ScAlGe (Cmcm); PBEsol; energy of formation -0.65 eV/atom
MoIr3Pt4 (I4/mmm); PET-OMat-S (machine-learned potential); energy of formation -0.07 eV/atom
HfTiPt2S8 (P2/m); rMS-RPBEl (remark: doubtful: it includes the strain energy of another functional's geometry); energy of formation -0.72 eV/atom
Ba2ScSe4 (I4/mmm); BLYP (remark: doubtful: it includes the strain energy of another functional's geometry); energy of formation -1.94 eV/atom